Simulation summary

formula  symmetry  theory  near-Fermi-level density of states (DOS, window half-width ≈ 0.2 eV) [states/eV per atom]  Voigt–Reuss–Hill shear modulus [GPa]  VRH-averaged elastic modulus E [GPa]  C11 [GPa]  C12 [GPa]  C13 [GPa]
PtIn2  I4/mcm  r2SCAN meta-GGA  0.365  36.87  99.05  156.3  86.57  67.57